Formula  Symmetry  Method  Result
D022 TiAl₃  -  LDA  volume per atom 15 Å³ per atom
Mg-Sc compound Mg₃Sc₂  No. 166  r2SCAN+SOC  E_f 0.0 eV per atom